DFT results

Calculations on Cs2Sn2Sb2Te (C2/m) with r²SCAN+rVV10 yield a Cs 5p orbital occupancy per atom of 6.0, an occupied Cs 5p band center relative to the Fermi level of -9.58 eV, a Sn 5s orbital occupancy per atom of 1.6, an occupied Sn 5s band center relative to the Fermi level of -7.16 eV, a Sn 5p orbital occupancy per atom of 2.3 and a Sb 5s orbital occupancy per atom of 1.7.
With r²SCAN+rVV10, we obtain for C$_{12}$H$_{30}$N$_{2}$O$_{7}$ (R3) a C 2p orbital occupancy per atom of 2.8, a carbon 2p band centre (filled states only, valence band top at zero) of -5.66 eV, a H 1s orbital occupancy per atom of 0.6, a hydrogen 1s band centre (filled states only, valence band top at zero) of -5.72 eV, an O 2p orbital occupancy per atom of 4.7 and an oxygen 2p band centre (filled states only, valence band top at zero) of -3.77 eV.
With r2SCAN meta-GGA, we obtain for Ca2Mg3Rh2 (C2/m) a Rh 4d orbital occupancy per atom of 9.1 and an occupied Rh 4d band center relative to the Fermi level of -1.89 eV.
Calculations on YNiIrGe$_{2}$ (P4/nmm) with r2SCAN meta-GGA yield an Y 4d orbital occupancy per atom of 2.1, an occupied Y 4d band center relative to the Fermi level of -2.99 eV, a Ni 3d orbital occupancy per atom of 8.9, an occupied Ni 3d band center relative to the Fermi level of -2.39 eV, an Ir 5d orbital occupancy per atom of 8.1 and an occupied Ir 5d band center relative to the Fermi level of -3.19 eV.
Calculations on FeRu2Ir (Pnma) with r2SCAN meta-GGA yield a Fe 3d orbital occupancy per atom of 6.6, an occupied Fe 3d band center relative to the Fermi level of -3.19 eV, a Ru 4d orbital occupancy per atom of 7.2, an occupied Ru 4d band center relative to the Fermi level of -3.25 eV, an Ir 5d orbital occupancy per atom of 7.8 and an occupied Ir 5d band center relative to the Fermi level of -4.07 eV.
With r2SCAN meta-GGA, we obtain for HfCoSn (P-62m) a Hf 5d orbital occupancy per atom of 3.2, an occupied Hf 5d band center relative to the Fermi level of -2.66 eV, a Co 3d orbital occupancy per atom of 7.9, an occupied Co 3d band center relative to the Fermi level of -2.11 eV, a Sn 5s orbital occupancy per atom of 1.3 and an occupied Sn 5s band center relative to the Fermi level of -8.59 eV.
Calculations on AlTi$_{7}$N$_{8}$ (Fm-3m) with r2SCAN meta-GGA yield an Al 3p orbital occupancy per atom of 0.7, an occupied Al 3p band center relative to the Fermi level of -6.89 eV, a Ti 3d orbital occupancy per atom of 2.5, an occupied Ti 3d band center relative to the Fermi level of -4.04 eV, a N 2p orbital occupancy per atom of 4.3 and an occupied N 2p band center relative to the Fermi level of -5.48 eV.
Calculations on TaNb$_{14}$Sb (P4/mmm) with r2SCAN meta-GGA yield a Ta 5d orbital occupancy per atom of 3.9, an occupied Ta 5d band center relative to the Fermi level of -1.75 eV, a Nb 4d orbital occupancy per atom of 4.3, an occupied Nb 4d band center relative to the Fermi level of -1.72 eV, a Sb 5s orbital occupancy per atom of 1.4 and an occupied Sb 5s band center relative to the Fermi level of -10.79 eV.
Calculations on ZrNbAu$_{2}$Ge$_{4}$ (P4mm) with r2SCAN meta-GGA yield a Ge 4s orbital occupancy per atom of 1.4, an occupied Ge 4s band center relative to the Fermi level of -8.89 eV, a Ge 4p orbital occupancy per atom of 2.8 and an occupied Ge 4p band center relative to the Fermi level of -3.61 eV.
With r2SCAN meta-GGA, we obtain for Pd5Se2 (C2/c) a Pd 4d orbital occupancy per atom of 9.3, an occupied Pd 4d band center relative to the Fermi level of -2.56 eV, a Se 4p orbital occupancy per atom of 4.2 and an occupied Se 4p band center relative to the Fermi level of -5.15 eV.
Calculations on La$_{8}$AuGa$_{2}$ (C2/m) with r2SCAN meta-GGA yield a Ga 4s orbital occupancy per atom of 1.2, an occupied Ga 4s band center relative to the Fermi level of -5.89 eV, a Ga 4p orbital occupancy per atom of 2.1 and an occupied Ga 4p band center relative to the Fermi level of -1.43 eV.
Calculations on maricite-type NaNiPO$_{4}$ with r²SCAN+U yield a Ni 3d orbital occupancy per atom of 8.2, a nickel 3d band centre (filled states only, valence band top at zero) of -2.58 eV, a P 3p orbital occupancy per atom of 1.1, a phosphorus 3p band centre (filled states only, valence band top at zero) of -5.21 eV, an O 2p orbital occupancy per atom of 5.1 and an oxygen 2p band centre (filled states only, valence band top at zero) of -2.96 eV.